1. ZnPtGe (F-43m): DFT (r2SCAN) average volume per atom 17.3 A^3/atom